First-principles data

## KBaZrNbO6 (space group F-43m), under biaxial strain of +1.6% in the (001) plane, other dimensions fixed
DFT-LDA results
remark: doubtful: the result may have an error that comes from the set-up or the analysis
electron effective mass: 0.47 m₀

## Ca3SnI8 (space group P3m1), (0001) biaxial strain, ε = +0.5%
DFT-LDA results
electron effective mass: 0.37 m₀

## In4TeSe2S, two-dimensional crystal
PBE+D3(BJ) results
electron effective mass: 0.20 m₀

## MoSTe, sheet, -1% uniaxial strain along a shortest lattice vector
PBEsol+D3(BJ) results
remark: doubtful
electron effective mass: 0.63 m₀

## HfZrO4 (space group Pc)
DFT (PBE) results
electron effective mass: 1.63 m₀

## Rb5AgTe3 (space group P-62m)
GLLB-SC results
electron effective mass: 0.37 m₀

## YAlN2 (space group P3m1), -1.6% biaxial strain in the (0001) plane
DFT (PBEsol) results
electron effective mass: 0.31 m₀

## In2AlGaS6 (space group R3)
DFT (PBE) results
electron effective mass: 0.09 m₀

## Na5YSe2S2 (space group P21)
DFT-LDA results
electron effective mass: 0.31 m₀

## SnGeSi4N8 (space group Pm), -3% biaxial strain in the (001) plane
DFT (PBE) results
electron effective mass: 0.48 m₀

## RbNaTa2O6 (space group P4/mmm)
LAK results
remark: doubtful
electron effective mass: 0.45 m₀

## orthorhombic tridymite (SiO2) (space group C2221), (100) biaxial strain, ε = +1%
DFT (PBE) results
electron effective mass: 0.56 m₀
observed: SiO2 (amorphous): electron mass = 0.5 m_e (film, tunnelling effective mass, thermally grown thin oxide, Fowler-Nordheim tunnelling)

## SnCdO2 (space group Cmc21), under an applied pressure of 1 GPa
rev-vdW-DF2 results
remark: doubtful: the gap is so narrow that the bands may be inverted
electron effective mass: 0.23 m₀

## Cd6Se5Te (space group P3m1)
r2SCAN meta-GGA results
electron effective mass: 0.09 m₀

## AlBN2 (space group Pmma), at 1.5 GPa
DFT-LDA results
electron effective mass: 0.53 m₀

## Al5As3Sb2 (space group C2)
DFT (PBE) results
remark: doubtful
electron effective mass: 0.34 m₀

## BaPbHf2O6 (space group Amm2)
rSCAN results
electron effective mass: 0.91 m₀

## Ag2ClI (space group R-3m)
GFN1-xTB (tight binding) results
electron effective mass: 0.51 m₀

## YSeH (space group P-6m2)
revPBE results
electron effective mass: 0.27 m₀

## BaSrHfSnO6 (space group P4/nmm)
DFT (PBE) results
electron effective mass: 0.31 m₀

## HgHF (space group F-43m)
r2SCAN meta-GGA results
electron effective mass: 0.26 m₀

## PbAl2TiO6 (space group P4/mmm)
revPBE results
remark: doubtful
electron effective mass: 1.17 m₀

## GeC3O8 (space group C2), +3% strain along the [100] axis, no transverse cell relaxation
mBJ results
electron effective mass: 1.08 m₀

## A-La2O3
DFT (PBEsol) results
remark: doubtful
electron effective mass: 1.41 m₀

## HfSnS4 (space group P-3m1), [11-20] axis strained uniaxially by -1.6%
r2SCAN+D3(BJ) results
remark: doubtful
electron effective mass: 0.46 m₀

## YNbO4 (space group P-4m2)
mBJ results
remark: doubtful
electron effective mass: 0.91 m₀

## Y2ScInN4 (space group P2/m), (001) biaxial strain, ε = -0.8%
DFT (PBEsol) results
electron effective mass: 0.26 m₀

## SnSiO4 (space group Pmn21), under biaxial strain of +1% in the (001) plane, other dimensions fixed
PBE+D3 results
electron effective mass: 0.26 m₀

## AgHV2O6 (space group R3)
DFT (PBE) results
electron effective mass: 1.73 m₀

## VReS4, sheet, +1% biaxial strain in its plane
LDA (VWN) results
electron effective mass: 0.51 m₀

## tetragonal Ruddlesden-Popper Sr3Hf2O7 (space group I4/mmm), +1.6% biaxial strain in the (001) plane
r2SCAN meta-GGA results
electron effective mass: 0.53 m₀

## Al2B3N5 (space group R3m), +3% strain along the [0001] axis, no transverse cell relaxation
DFT (PBE) results
electron effective mass: 0.47 m₀